With r²SCAN, we obtain for a neutral tellurium-on-indium antisite defect (TeIn) in a sheet of InSb2Te4 (simulation box of 28 atoms) a work function of 4.63 eV.
Calculations on a neutral nickel vacancy defect (VNi) in Zr2Pd3NiAl2 intermetallic in P3m1, #156 (pure-element reservoirs, 32-atom supercell) with LDA (remark: doubtful: it includes the strain energy of another functional's geometry) yield a formation energy of 2.15 eV.